| crystal | case | method | remark | result |
|---|---|---|---|---|
| Mg in place of Ga at the 180° domain wall on (10-10) in wurtzite GaN | the zigzag inversion boundary IDB*, charge -1, one defect per 197 Å² of wall, wall moving held flat | HSE06 on r2SCAN+rVV10 geometries | not checked against measurements; uncorrected for its images' field, which can attract the wall | migration barrier for the domain-wall step through the defect, easier direction 6.404 eV; ΔE‡ of the domain-wall step through the defect, harder direction 6.595 eV; overall barrier to wall passage through the defect, lower-barrier direction 6.745 eV; Ea for domain-wall motion past the defect (overall, hard direction) 6.745 eV |
| Si in place of Hf at the 180° domain wall on (010) in polar orthorhombic (Pca21) HfO2 | with the tetragonal pattern reversed and the polar layers in register, which is locally Pbca, charge 0, defect at (0, 0, 0) of the non-polar parent's cell, one defect per 53 Å² of wall, wall moving with oxygen staying in its cation tetrahedron | HSE06 on r2SCAN+rVV10 geometries | not checked against measurements | migration barrier for the domain-wall step through the defect, easier direction 1.158 eV; ΔE‡ of the domain-wall step through the defect, harder direction 1.613 eV; overall barrier to wall passage through the defect, lower-barrier direction 1.941 eV; Ea for domain-wall motion past the defect (overall, hard direction) 1.942 eV; DW migration barrier, defect-free, same wall area 1.934 eV |
| Y-doped 180° (100) domain wall (Y on the Hf site) in the polar orthorhombic Pca2_1 phase of Hf0.5Zr0.5O2 | with the tetragonal pattern reversed and the polar layers in register, cations ordered in planes that alternate along c, charge -1, defect at (0, 0, 0) of the non-polar parent's cell, one defect per 51 Å² of wall, wall moving with oxygen crossing the cation plane | PBEsol on r2SCAN+rVV10 geometries | not checked against measurements; uncorrected for its images' field, which can attract the wall | migration barrier for the domain-wall step through the defect, easier direction 0.025 eV; ΔE‡ of the domain-wall step through the defect, harder direction 0.169 eV; overall barrier to wall passage through the defect, lower-barrier direction 0.247 eV; Ea for domain-wall motion past the defect (overall, hard direction) 0.253 eV |
| Sc-for-Al substitution at the (21-30) 180° domain wall of wurtzite-structure AlN | IDB*, 1 kink/2½ cells, kinks shift with the DW step, ε_biaxial = +2% ⊥ polar axis, q = 0, 1 defect/82 Å² of DW | r2SCAN on r2SCAN+rVV10 geometries | not checked against measurements | migration barrier for the domain-wall step through the defect, easier direction 0.674 eV; ΔE‡ of the domain-wall step through the defect, harder direction 0.682 eV; overall barrier to wall passage through the defect, lower-barrier direction 0.963 eV; Ea for domain-wall motion past the defect (overall, hard direction) 1.025 eV; DW migration barrier, defect-free, same wall area 0.843 eV |
| Hf-for-Al substitution at the (21-30) 180° domain wall of wurtzite-structure AlN | IDB*, 1 kink/2½ cells, kinks shift with the DW step, ε_biaxial = +2% ⊥ polar axis, q = +1, 1 defect/82 Å² of DW | r2SCAN on r2SCAN+rVV10 geometries | not checked against measurements; uncorrected for its images' field, which can attract the wall | migration barrier for the domain-wall step through the defect, easier direction 0.595 eV; ΔE‡ of the domain-wall step through the defect, harder direction 0.601 eV; overall barrier to wall passage through the defect, lower-barrier direction 0.948 eV; Ea for domain-wall motion past the defect (overall, hard direction) 0.954 eV |
| V_O at the 180° (100) domain wall in orthorhombic Pca2_1 HfO2 | tetragonal mode preserved across the wall, polar layers in registry, charge state 0, defect at (0.25, 0.75, 0.25) in the nonpolar parent cell, 3-fold coordinated O site, one defect per 51 Å² of wall, wall motion with O remaining inside its cation tetrahedron | LDA on r2SCAN+rVV10 geometries | not checked against measurements; the fixed cell favours places midway through a step; depends on the cell's width | migration barrier for the domain-wall step through the defect, easier direction 0.069 eV; ΔE‡ of the domain-wall step through the defect, harder direction 0.084 eV; overall barrier to wall passage through the defect, lower-barrier direction 0.397 eV; Ea for domain-wall motion past the defect (overall, hard direction) 0.423 eV |
| Ba in place of Al at the 180° domain wall on (10-10) in wurtzite AlN | the zigzag inversion boundary IDB*, charge -1, one defect per 93 Å² of wall, wall moving held flat | LDA on r2SCAN+rVV10 geometries | not checked against measurements; uncorrected for its images' field, which can attract the wall | migration barrier for the domain-wall step through the defect, easier direction 3.664 eV; ΔE‡ of the domain-wall step through the defect, harder direction 3.791 eV; overall barrier to wall passage through the defect, lower-barrier direction 3.898 eV; Ea for domain-wall motion past the defect (overall, hard direction) 3.995 eV |
| C-doped 180° (010) domain wall (C on the O site) in the polar orthorhombic Pca2_1 phase of Hf0.5Zr0.5O2 | Pbca-like wall with tetragonal mode reversed and polar layers in registry, layered cation order along c, q = -2, defect at (0.25, 0.75, 0.25) in the nonpolar parent cell, 3-fold coordinated O site, one defect per 53 Å² of wall, wall motion with O passing through the cation plane | HSE06 on r2SCAN+rVV10 geometries | not checked against measurements; uncorrected for its images' field, which can attract the wall | migration barrier for the domain-wall step through the defect, easier direction 0.802 eV; ΔE‡ of the domain-wall step through the defect, harder direction 0.872 eV; overall barrier to wall passage through the defect, lower-barrier direction 1.085 eV; Ea for domain-wall motion past the defect (overall, hard direction) 1.090 eV |
| a vacancy of Zn at the 180° domain wall on (21-30) in wurtzite ZnO | an IDB* with a kink every 2½ cells, whose step moves those kinks, charge -2, one defect per 89 Å² of wall | PBEsol on r2SCAN+rVV10 geometries | not checked against measurements; uncorrected for its images' field, which can attract the wall | migration barrier for the domain-wall step through the defect, easier direction 0.166 eV; ΔE‡ of the domain-wall step through the defect, harder direction 0.167 eV; overall barrier to wall passage through the defect, lower-barrier direction 0.822 eV; Ea for domain-wall motion past the defect (overall, hard direction) 0.947 eV |
| a proton bound to O at the 180° domain wall on (100) in tetragonal BaTiO3 | with a and b clamped to SrTiO3, charge +1, defect at (0.5, 0, 0.5) of the non-polar parent's cell, one defect per 65 Å² of wall, wall moving held flat | r2SCAN on r2SCAN+rVV10 geometries | not checked against measurements; the path didn't fully converge; uncorrected for its images' field, which can attract the wall | migration barrier for the domain-wall step through the defect, easier direction 0.397 eV; ΔE‡ of the domain-wall step through the defect, harder direction 0.397 eV; overall barrier to wall passage through the defect, lower-barrier direction 0.397 eV; Ea for domain-wall motion past the defect (overall, hard direction) 0.397 eV |
| Y_Hf–V_O pair at the 180° (010) DW in polar o-phase HfO2 (Pca2_1) | with the tetragonal pattern reversed and the polar layers in register, which is locally Pbca, charge +1, defect at (0, 0, 0) and (0.25, -0.25, 0.25) of the non-polar parent's cell, 3-fold O site, one defect per 53 Å² of wall, wall moving with oxygen staying in its cation tetrahedron | r2SCAN+rVV10 | not checked against measurements; a lower path may be missing; uncorrected for its images' field, which can attract the wall | migration barrier for the domain-wall step through the defect, easier direction 0.506 eV; ΔE‡ of the domain-wall step through the defect, harder direction 0.530 eV; overall barrier to wall passage through the defect, lower-barrier direction 2.193 eV; Ea for domain-wall motion past the defect (overall, hard direction) 2.423 eV |
| complex of one aluminum vacancy and one oxygen atom substituting for nitrogen at the (10-10)-oriented 180° domain wall of wurtzite AlN | zigzag IDB*, defect charge -2 e, positions (0.333, 0.667, 0) and (0.333, 0.667, -0.5) in fractions of the non-polar parent unit cell, 1 defect/93 Å² of domain wall, wall constrained to stay flat while moving | HSE06 on r2SCAN+rVV10 geometries | not checked against measurements; the defect partly reverses its neighbours; uncorrected for its images' field, which can attract the wall | migration barrier for the domain-wall step through the defect, easier direction 1.781 eV; ΔE‡ of the domain-wall step through the defect, harder direction 2.242 eV; overall barrier to wall passage through the defect, lower-barrier direction 3.387 eV; Ea for domain-wall motion past the defect (overall, hard direction) 4.230 eV |
| Y_Zr–V_O pair at the 180° (010) DW in polar o-phase ZrO2 (Pca2_1) | opposite sign of tetragonal distortion in the two domains, no polar-layer offset, local Pbca structure, defect of charge +1 at fractional coordinates (0, 0, 0) and (0.25, -0.25, 0.25) of the paraelectric parent, 3-coordinated oxygen site, wall area 54 Å² per defect, oxygen crosses the cation plane as the wall moves | HSE06 on r2SCAN+rVV10 geometries | not checked against measurements; the defect's form is only metastable; uncorrected for its images' field, which can attract the wall | migration barrier for the domain-wall step through the defect, easier direction 0.980 eV; ΔE‡ of the domain-wall step through the defect, harder direction 1.048 eV; overall barrier to wall passage through the defect, lower-barrier direction 1.027 eV; Ea for domain-wall motion past the defect (overall, hard direction) 1.048 eV |
| Ga-for-Al substitution at the (11-20) 180° domain wall of wurtzite-structure AlN | armchair inversion domain wall, charge state q = 0, areal defect density 1/(107 Å²), flat-wall motion | HSE06 on r2SCAN+rVV10 geometries | not checked against measurements | migration barrier for the domain-wall step through the defect, easier direction 2.024 eV; ΔE‡ of the domain-wall step through the defect, harder direction 2.024 eV; overall barrier to wall passage through the defect, lower-barrier direction 2.130 eV; Ea for domain-wall motion past the defect (overall, hard direction) 2.130 eV; DW migration barrier, defect-free, same wall area 2.017 eV |
| Nb-for-Ti substitution at the (100) 180° domain wall of tetragonal PbTiO3 | a and b locked to those of SrTiO3, defect with q = +1 at (0.5, 0.5, 0.5) (non-polar parent cell, fractional), A_wall = 145 Å² per defect, flat-wall switching path | LDA on r2SCAN+rVV10 geometries | not checked against measurements; uncorrected for its images' field, which can attract the wall; may not be converged with the cell's length | migration barrier for the domain-wall step through the defect, easier direction 0.790 eV; ΔE‡ of the domain-wall step through the defect, harder direction 0.791 eV; overall barrier to wall passage through the defect, lower-barrier direction 0.880 eV; Ea for domain-wall motion past the defect (overall, hard direction) 0.882 eV |
| V_O at the 180° (010) domain wall in orthorhombic Pca2_1 ZrO2 | defect of charge 0 at the 3-coordinated O site (0.25, 0.75, 0.25) in paraelectric parent coordinates, one per 54 Å² of Pbca-like wall, tetragonal pattern inverted, polar layers unshifted, oxygen traversing the cation plane as the wall advances | PBEsol on r2SCAN+rVV10 geometries | not checked against measurements | migration barrier for the domain-wall step through the defect, easier direction 0.562 eV; ΔE‡ of the domain-wall step through the defect, harder direction 0.623 eV; overall barrier to wall passage through the defect, lower-barrier direction 0.688 eV; Ea for domain-wall motion past the defect (overall, hard direction) 0.707 eV; DW migration barrier, defect-free, same wall area 0.650 eV |
| wurtzite AlN, 180° DW, (10-10) wall plane, V_N at the wall | zigzag IDB* kept flat while moving past a defect of charge +1, one per 94 Å² of wall, crystal biaxially strained by +4% in the basal plane | HSE06 on r2SCAN+rVV10 geometries | not checked against measurements; uncorrected for its images' field, which can attract the wall | migration barrier for the domain-wall step through the defect, easier direction 1.731 eV; ΔE‡ of the domain-wall step through the defect, harder direction 1.901 eV; overall barrier to wall passage through the defect, lower-barrier direction 2.125 eV; Ea for domain-wall motion past the defect (overall, hard direction) 2.138 eV |
| Ta in place of Hf paired with N in place of O at the 180° domain wall on (010) in polar orthorhombic (Pca21) HfO2 | opposite sign of tetragonal distortion in the two domains, no polar-layer offset, local Pbca structure, defect of charge 0 at fractional coordinates (0, 0, 0) and (0.25, -0.25, 0.25) of the paraelectric parent, 3-coordinated oxygen site, wall area 53 Å² per defect, oxygen crosses the cation plane as the wall moves | PBEsol on r2SCAN+rVV10 geometries | not checked against measurements | migration barrier for the domain-wall step through the defect, easier direction 0.821 eV; ΔE‡ of the domain-wall step through the defect, harder direction 0.919 eV; overall barrier to wall passage through the defect, lower-barrier direction 0.888 eV; Ea for domain-wall motion past the defect (overall, hard direction) 0.919 eV; DW migration barrier, defect-free, same wall area 0.806 eV |
| N in place of O at the 180° domain wall on (010) in polar orthorhombic (Pca21) HfO2 | with the tetragonal pattern reversed and the polar layers in register, which is locally Pbca, charge -1, defect at (0.25, 0.25, 0.25) of the non-polar parent's cell, 4-fold O site, one defect per 53 Å² of wall, wall moving with oxygen crossing the cation plane | r2SCAN on r2SCAN+rVV10 geometries | not checked against measurements; uncorrected for its images' field, which can attract the wall | migration barrier for the domain-wall step through the defect, easier direction 0.890 eV; ΔE‡ of the domain-wall step through the defect, harder direction 0.890 eV; overall barrier to wall passage through the defect, lower-barrier direction 0.962 eV; Ea for domain-wall motion past the defect (overall, hard direction) 0.966 eV |
| Si-doped 180° (010) domain wall (Si on the Hf site) in the polar orthorhombic Pca2_1 phase of Hf0.5Zr0.5O2 | with the tetragonal pattern kept and the polar layers in register, cations ordered in planes that alternate along c, at -2% biaxial strain across the polar axis, charge 0, defect at (0, 0, 0) of the non-polar parent's cell, one defect per 53 Å² of wall, wall moving with oxygen staying in its cation tetrahedron | r2SCAN+rVV10 | not checked against measurements; the wall slides freely from some places; corrected for a drift in the clean cell's energy | migration barrier for the domain-wall step through the defect, easier direction 0.095 eV; ΔE‡ of the domain-wall step through the defect, harder direction 0.519 eV; overall barrier to wall passage through the defect, lower-barrier direction 0.919 eV; Ea for domain-wall motion past the defect (overall, hard direction) 0.922 eV |
| Al_Hf–V_O pair at the 180° (010) DW in polar o-phase Hf0.5Zr0.5O2 (Pca2_1) | Pbca-type DW (tetragonal-mode reversal, no polar-layer shift), alternating (001) cation planes, charge state +1, complex at (0, 0, 0) and (0.25, -0.25, 0.25) of the nonpolar parent, 3-coordinate O site, 53 Å² of DW per complex, DW migration with O crossing the cation plane | HSE06 on r2SCAN+rVV10 geometries | not checked against measurements; a lower path may be missing; uncorrected for its images' field, which can attract the wall | migration barrier for the domain-wall step through the defect, easier direction 0.874 eV; ΔE‡ of the domain-wall step through the defect, harder direction 1.031 eV; overall barrier to wall passage through the defect, lower-barrier direction 1.136 eV; Ea for domain-wall motion past the defect (overall, hard direction) 1.136 eV |
| H⁺ bonded to N at the 180° (10-10) domain wall in wurtzite GaN | IDB* boundary (zigzag), defect carrying charge +1, sheet density of one defect per 99 Å², wall translated with a flat profile | r2SCAN+rVV10 | not checked against measurements; uncorrected for its images' field, which can attract the wall | migration barrier for the domain-wall step through the defect, easier direction 2.687 eV; ΔE‡ of the domain-wall step through the defect, harder direction 3.403 eV; overall barrier to wall passage through the defect, lower-barrier direction 4.088 eV; Ea for domain-wall motion past the defect (overall, hard direction) 4.148 eV |
| Sr-doped 180° (010) domain wall (Sr on the Zr site) in the polar orthorhombic Pca2_1 phase of ZrO2 | sign-flipped tetragonal distortion, zero polar-layer shift, Pbca-like at the wall, q = -2, defect at x = 0, y = 0, z = 0 of the nonpolar parent cell, areal density 1/(54 Å²) on the wall, wall migration with oxygen passing through the plane of cations | PBEsol on r2SCAN+rVV10 geometries | not checked against measurements; uncorrected for its images' field, which can attract the wall | migration barrier for the domain-wall step through the defect, easier direction 0.650 eV; ΔE‡ of the domain-wall step through the defect, harder direction 0.726 eV; overall barrier to wall passage through the defect, lower-barrier direction 0.750 eV; Ea for domain-wall motion past the defect (overall, hard direction) 0.843 eV |
| Lu-for-Ga substitution at the (10-10) 180° domain wall of wurtzite-structure GaN | IDB* boundary (zigzag), defect carrying charge 0, sheet density of one defect per 99 Å², wall translated with a flat profile | PBEsol on r2SCAN+rVV10 geometries | not checked against measurements | migration barrier for the domain-wall step through the defect, easier direction 3.197 eV; ΔE‡ of the domain-wall step through the defect, harder direction 3.333 eV; overall barrier to wall passage through the defect, lower-barrier direction 3.396 eV; Ea for domain-wall motion past the defect (overall, hard direction) 3.413 eV; DW migration barrier, defect-free, same wall area 3.305 eV |